{"compound": "Cu3 Nb1", "space_group": "P4/mmm, no. 123", "method": "r2SCAN meta-GGA", "enthalpy of formation [eV per atom]": 0.06}
{"compound": "Cr3W5", "space_group": "Im-3m", "method": "DFT (PBEsol)", "enthalpy of formation [eV per atom]": 0.07}
{"compound": "AlSbO3", "space_group": "R3m", "method": "DFT (PBEsol)", "enthalpy of formation [eV per atom]": -2.19}
{"compound": "As2 Ca2 K1 Rb1", "space_group": "P4mm, no. 99", "method": "PET-OMat-S (machine-learned potential)", "enthalpy of formation [eV per atom]": -0.84}
{"compound": "Al2 I1 Li1 S3", "space_group": "Cm, no. 8", "method": "PET-MAD-S 1.6 (machine-learned potential)", "enthalpy of formation [eV per atom]": -1.32}
{"compound": "V3Te2", "space_group": "I4/mmm", "method": "DFT-LDA", "enthalpy of formation [eV per atom]": -0.19}
{"compound": "Ag1 Al3 Zr4", "space_group": "I4/mmm, no. 139", "method": "HSE06 hybrid DFT", "enthalpy of formation [eV per atom]": -0.37}
{"compound": "In1 S2 Y1", "space_group": "R-3m, no. 166", "method": "MACE-MPA-0 (machine-learned potential)", "enthalpy of formation [eV per atom]": -1.41}
{"compound": "Zr2Ta2Pt", "space_group": "I4/mmm", "method": "HSE06 hybrid DFT", "remark": "doubtful: it includes the strain energy of another functional's geometry", "enthalpy of formation [eV per atom]": -0.46}
{"compound": "Hf1 S3 Se3 Zr2", "space_group": "P1, no. 1", "method": "SCAN+rVV10", "enthalpy of formation [eV per atom]": -1.67}
{"compound": "Al1 Na1 P2 S5 Se1", "space_group": "P1, no. 1", "method": "r2SCAN+D3(BJ)-ATM", "enthalpy of formation [eV per atom]": -0.78}
{"compound": "Hf5 Zn1", "space_group": "P-62m, no. 189", "method": "DFT (PBEsol)", "enthalpy of formation [eV per atom]": 0.00}
{"compound": "Al2 Ta1 Zn1", "space_group": "I-4m2, no. 119", "method": "DFT (PBEsol)", "enthalpy of formation [eV per atom]": -0.19}
{"compound": "Ru1 Sn3 Sr1", "space_group": "I4mm, no. 107", "method": "DFT (PBEsol)", "enthalpy of formation [eV per atom]": -0.38}
{"compound": "ordered In0.75Al0.25N", "space_group": "Pm, no. 6", "method": "DFT (PBEsol)", "enthalpy of formation [eV per atom]": -0.32}
{"compound": "Tl3Ga3SSe5", "space_group": "Cm", "method": "rVV10", "enthalpy of formation [eV per atom]": -0.34}